Computed values

SC16 GaAs, Pb dopant on a Ga site, 1-in-16 replacement / r²SCAN / a-axis length: 7.020 angstrom / mean dopant–neighbour distance over the 4 closest atoms: 2.778 angstrom / ΔV_atom/V_atom: 2.514 %
CrSi (P4/nmm), (100) surface, 10.5 Å film / r²SCAN (remark: doubtful) / surface formation energy: 2.20 J m⁻²
Cu4Sn3Bi (Pmm2, #25) / r²SCAN / DOS near E_F (about ±0.4 eV): 0.358 states/eV per atom
Y5Ir2Ga (Fmmm, #69) / r²SCAN / a-axis length: 10.86 angstrom / unit cell dimension b: 10.87 angstrom / cell length c: 13.32 angstrom
Ga4BAs3Sb2 (Cm), Ge substituting for Sb (next to 2 B and 2 Ga), 1 in 10 / PBEsol+D3 / theoretical width of the largest electronic gap close to E_F: 0.319 eV / theoretical gap between the highest occupied and lowest unoccupied levels: 0.000 eV
Zr2PtGe (P21/m), (010) surface, 3.9 Å film / PET-OMat-S (machine-learned potential) / surface formation energy: 1.67 J m⁻²
Ta3Nb4CN6 (I4mm, #107), Sb dopant on a Nb site (site 3 of 4), 25% Sb substitution / r²SCAN / a-axis length: 3.067 angstrom / cell length c: 35.43 angstrom / mean dopant–neighbour distance over the 6 closest atoms: 2.749 angstrom / ΔV_atom/V_atom: 10.23 %
(100) Ta5Mo surface (C2/m, #12), 19.6 Å thick / r²SCAN+SOC / DOS near E_F (about ±0.2 eV): 0.938 states/eV per atom
WMoS2Se2 (Pmc2_1, #26), free-standing 2D crystal, 2L / r²SCAN+rVV10 / valence band maximum below the vacuum level: 5.43 eV
Be2Zn2CdSSe4 (Imm2, #44) / PET-OMat-S (machine-learned potential) / V/N: 21.4 Å³ per atom
BaTaRhO6 (P312, #149) / PET-OMat-S (machine-learned potential) / V/N: 15.9 Å³ per atom
Pb4Cd3SnSe8 (Pm, #6), neutral Cd-site vacancy (site 3 of 3), 32-atom cell, chemical potentials of the pure elements / HSE (remark: doubtful: it includes the strain energy of another functional's geometry) / defect formation energy: 1.51 eV